Calculations on the (111) surface of Co4N (space group Pm-3m) with r2SCAN yield a γ_surf of 1.99 J m⁻².